DFT results

With r2SCAN+D3(BJ)-ATM, we obtain for neutral H at an interstitial site (H(i)) in La2Y3LuO9 (P3m1) (simulation box of 45 atoms) a net spin magnetic moment per cell of 1 Bohr magnetons and a maximum local spin moment of 0.072 Bohr magnetons. Calculations on S incorporated on the O sublattice (S(O)) (site 1 of 2) in K2Zn3O4 (C2/c) (1-in-16 replacement) with DFT-LDA yield a theoretical largest gap near EF of 1.548 eV and a theoretical E_LUMO − E_HOMO of 1.548 eV. With DFT-LDA, we obtain for C incorporated on the O sublattice (C(O)) (4-fold site) in CaIrO3-type MgGeO3 (1-in-30 replacement) a net spin magnetic moment per cell of 1.999 Bohr magnetons and a maximum local spin moment of 0.766 Bohr magnetons. With TM, we obtain for the (0001) surface plane of NiSn3 (P63/m) (4.0 Å thin film) an E_vac − EF of 4.22 eV. Calculations on Sb incorporated on the Zn sublattice (Sb(Zn)) (site 2 of 2) in Zn3Ta2O8 (C2/c) (1-in-6 replacement) with r2SCAN meta-GGA (remark: doubtful: two programs disagree under PBEsol) yield a ΔE_sub of 3.72 eV. With HSEsol, we obtain for the (110) surface plane of Y2PtAg (P4/mmm) (7.4 Å thin film) an E_vac − EF of 3.23 eV. With PBEsol+DMFT, we obtain for Ti incorporated on the Mg sublattice (Ti(Mg)) in B1 MgSe (1-in-16 replacement) a largest screened d-shell local moment in the paramagnetic phase of 1.948 Bohr magnetons and a maximum short-time (τ = 0) d-shell moment of 2.119 Bohr magnetons. With TM, we obtain for Zr2TiNi9 (P4/mmm) (remark: doubtful: the average over energy may be far from the value at the Fermi level itself, and can even change the other way) an average DOS within approximately ±0.4 eV of the Fermi level of 0.840 states/eV per atom. With HSEsol, we obtain for the (100) surface of NiAu5 (C2/m) (17.5 Å film) (remark: doubtful: it includes the strain energy of another functional's geometry) a γ_surf of 1.26 J/m^2. With MS-B86bl, we obtain for the (110) surface plane of MoIr3Al2 (P4/mmm) (12.2 Å thin film) (remark: doubtful: it includes the strain energy of another functional's geometry) a γ_surf of 2.71 J/m^2. Calculations on Ge incorporated on the Ga sublattice (Ge(Ga)) (next to 6 Cr, 4 Ga and 4 Mn) in Cr3MnGa2 (P4mm) (1-in-8 replacement) with r2SCAN meta-GGA yield an a of 2.914 Å, a lattice parameter c of 8.476 Å, a mean dopant-site bond length (CN = 14) of 2.674 Å and a change in average atomic volume of -0.254 %. With DFT (PBEsol), we obtain for the (001) surface of TaO2 (P21/c) (10.1 Å film) a CBM depth below vacuum of 3.99 eV. With HISS+SOC, we obtain for the (010) surface plane of SrV2O6 (C2/m) (3.6 Å thin film) a theoretical direct gap Eg,dir of 4.597 eV. Calculations on the (311) surface plane of CaF2 (Fm-3m) (8.2 Å thin film) with DFT (PBEsol) yield a CBM depth below vacuum of 1.42 eV. With DFT (PBEsol), we obtain for Y2Hf2Ir3 (R-3m) a lowest zone-center optical phonon frequency (negative if imaginary) of 82.85 1/cm. Calculations on Se substituting for Sb in SrCdSbBr (R-3m) (1 in 8) with rev-vdW-DF2 (remark: doubtful: the moment doesn't fit the electron count, so bands are partly filled on this k-mesh) yield a net spin magnetic moment per cell of 0.592 Bohr magnetons and a maximum local spin moment of 0.035 Bohr magnetons. With r2SCAN meta-GGA, we obtain for the (010) surface plane of Ga2AlAs3 (Cc) (3.5 Å thin film) a theoretical direct gap Eg,dir of 2.541 eV. Calculations on a neutral vacancy on the Ni sublattice (V(Ni)) (site 2 of 3) in YHf2Ni9 (C2/m) (simulation box of 36 atoms) with DFT (PBEsol) yield an average DOS within approximately ±0.4 eV of the Fermi level of 0.951 states/eV per atom. Calculations on BaCaPb (Pnma) with HSE06 hybrid DFT yield a theoretical energy gap of 0.61 eV. Calculations on the (11-20) surface plane of MgLa2MnO6 (R-3) (5.5 Å thin film) with HSE06 hybrid DFT (remark: doubtful: the result may have an error that comes from the set-up or the analysis) yield a maximum local spin moment of 2.587 Bohr magnetons. With r2SCAN+D3(BJ)-ATM, we obtain for Sb substituting for Te in CsAcTe2 (R-3m) (7.14% Sb) a net spin magnetic moment per cell of 1 Bohr magnetons and a maximum local spin moment of 0.547 Bohr magnetons. Calculations on Mg substituting for Cu (site 1 of 2) in Cu3SbS4 (Pmn21) (1 in 12) with PET-OMat-S (machine-learned potential) yield a ΔE_sub of -1.78 eV. With N12, we obtain for Na4GaI5 (C2/m) a harmonic mean of the directional hole effective masses of 1.131 m_e. With HSE03, we obtain for MnCo2In (Fm-3m) a theoretical energy gap of 0.00 eV. With r2SCAN+rVV10, we obtain for the (11-20) surface plane of Sr2NiCu3Si2 (P3m1) (6.1 Å thin film) a theoretical energy gap of 0.00 eV. With HSE06 hybrid DFT, we obtain for a neutral vacancy on the N sublattice (V(N)) (3-fold site) in SrGeN2 (P21/c) (simulation box of 32 atoms) an average outward breathing displacement of the defect's nearest neighbours of -0.041 Å and a largest displacement magnitude among host-lattice atoms of 0.304 Å. With rVV10, we obtain for a neutral Ge antisite on the Te site (Ge(Te)) (site 2 of 7) in ScGeSb3Te7 (P3m1) (simulation box of 36 atoms) (remark: doubtful) a net spin magnetic moment per cell of 0.284 Bohr magnetons and a maximum local spin moment of 0.026 Bohr magnetons. Calculations on Nb3Rh (P4/mmm) with r2SCAN+SOC yield an average DOS within approximately ±0.4 eV of the Fermi level of 0.851 states/eV per atom. Calculations on a neutral vacancy on the O sublattice (V(O)) (3-fold site) in CdSnWO6 (P42nm) (supercell size: 36 atoms, reference: pure elements) with r2SCAN meta-GGA yield a defect formation energy of 3.52 eV. With HSE06 hybrid DFT, we obtain for a neutral Te antisite on the Pb site (Te(Pb)) (next to 2 S and 4 Te) in ordered PbS0.5Te0.5 (P-1) (simulation box of 32 atoms) a theoretical largest gap near EF of 0.670 eV and a theoretical E_LUMO − E_HOMO of 0.670 eV. With r2SCAN meta-GGA, we obtain for a (11-20) film of YCuP (about 8 Å thick (on the ordered crystal's own axes), with Ag for the outermost Cu) an E_vac − EF of 4.31 eV. With rev-vdW-DF2, we obtain for ordered Mo0.75W0.25Te2 (Pm) (remark: doubtful: it includes the strain energy of another functional's geometry) an excess enthalpy over a mechanical mixture of P21/m MoTe2 and P21/m WTe2 of 0.171 meV per atom.